Computed values

orthorhombic ordered Zr0.25Hf0.75Si2 (C222, no. 21) by revPBE -> density of states within about 0.4 eV of the Fermi energy 0.313 states/eV per atom
cubic ordered Al0.75In0.25As (P-43m, no. 215), under uniaxial strain of -1% in the [110] direction by PBE -> crystallographic density Dx 4.153 g cm⁻³, mean nearest-neighbour distance 2.504 angstrom, shortest Al–X distance (X in the first shell) 2.486 angstrom, longest Al–X distance (X = first-shell neighbor) 2.494 angstrom, average transverse strain 0.251 %
orthorhombic NbNiSi4 (niobium nickel silicide) (F222, no. 22), pressure: 6 GPa by PBE -> longest Si–X distance (X = first-shell neighbor) 2.690 angstrom, volume strain εV -3.688 %
rhombohedral PtAgCu2 intermetallic (R-3m, no. 166) by PBE -> atomic volume 14.5 A^3/atom
Ba2TaIrO6 (P4/mmm) by optB88-vdW -> theoretical band gap Eg 0.00 eV
trigonal LiAlS2 (lithium aluminum sulfide) (P3m1, no. 156) by PBEsol -> electron effective mass m* 0.26 m0
rhombohedral Ga5BN6 (R3, no. 146) by r2SCAN -> hole conductivity effective mass (directional harmonic mean) 0.588 m0
Ag3AsS3 (R3c), +1.5% uniaxial strain along [0001] by PBEsol -> average transverse strain -0.546 %
orthorhombic ordered Sn0.25Si0.75O2 (Fmm2, no. 42), pressure: 1 GPa by WC -> theoretical band gap Eg 3.33 eV
CrBr3 (chromium bromide), atomically thin sheet by HSEsol -> E_vac − E_CBM 4.60 eV
Ba2SrZr2SnO9 (P3m1), at 8 GPa by PBE -> atomic volume 14.1 A^3/atom
KMgScN2 (P-4m2), +1.6% uniaxial strain along [001] by AM05 -> frequency of the lowest Γ-point optical mode (negative values denote imaginary frequencies) 53.49 1/cm
trigonal AuCu5Cl6 (gold copper chloride) (P3m1, no. 156) by GFN1-xTB (tight binding) -> theoretical Eg (direct) 0.568 eV
rhombohedral ordered Ga0.5Al0.5Sb (R3m, no. 160) by PBEsol -> unit-cell parameter a 4.339 angstrom, lattice constant c 21.25 angstrom, crystallographic density Dx 4.892 g cm⁻³, mean nearest-neighbour distance 2.652 angstrom
WMo2Al (Ama2) by PBEsol -> atomic volume 15.0 A^3/atom
trigonal BiSbSe2 (P3m1, no. 156) by PET-OMat-S+D3(BJ) (machine-learned potential) (remark: without LO-TO splitting) -> highest phonon wavenumber at q = 0 (without LO–TO splitting) 186 1/cm